First-principles data

[ωB97M-V//ωB97X-D3(BJ)] gaseous Nb(NH2)5, name: pentaamidoniobium: energy change of the cation on relaxation from the neutral geometry = -0.99 eV
[ωB97M-V//ωB97X-D3(BJ)] gaseous CrOF4, name: tetrafluorooxochromium (remark: spin-contaminated): energy of the optimised, rearranged cation relative to the vertically ionised molecule = -2.08 eV
[ωB97M-V//ωB97X-D3(BJ)] gaseous C3F6, name: hexafluoropropene: energy change of the cation on relaxation from the neutral geometry = -0.61 eV
[ωB97M-V//ωB97X-D3(BJ)] gaseous Mo(EtCp)H2, name: (ethylcyclopentadienyl)dihydridomolybdenum: energy of the optimised, rearranged cation relative to the vertically ionised molecule = -1.32 eV
[ωB97M-V//ωB97X-D3(BJ)] gaseous SnH3Me, name: trihydrido(methyl)tin: energy change of the cation on relaxation from the neutral geometry = -1.11 eV
[ωB97M-V//ωB97X-D3(BJ)] gaseous ScMe2(OH), name: hydroxodimethylscandium: energy change of the cation on relaxation from the neutral geometry = -0.68 eV, energy change on structural relaxation of the anion after vertical electron attachment = -0.17 eV
[ωB97M-V//ωB97X-D3(BJ)] gaseous Al(OAc)3, name: tris(acetato)aluminium: energy of the optimised, rearranged cation relative to the vertically ionised molecule = -1.43 eV
[ωB97M-V//ωB97X-D3(BJ)] gaseous Se(SH), name: (sulfanyl)selenium (remark: a ground state's spin is unsure): energy change of the cation on relaxation from the neutral geometry = -0.02 eV